{"formula": "amorphous SiO2 with 4.1 × 10¹⁴ OH groups/cm²", "case": "reaction (O)2Sn(NMe2)2* + H2O → (O)2Sn(NMe2)(OH)* + HNMe2 (co-reactant's ligand exchange; following O-H* + Sn(NMe2)4 → O-Sn(NMe2)3* + HNMe2 and then O-H* + O-Sn(NMe2)3* → (O)2Sn(NMe2)2* + HNMe2; the grafted Sn is bonded to two O of the surface), in-plane supercell area of 1.45 nm²", "xc": "r²SCAN+rVV10", "remark": "one patch of a glass that a learned potential made; so low a frequency is only rough", "transition-state ν_imag (lower bound) [cm⁻¹]": 56}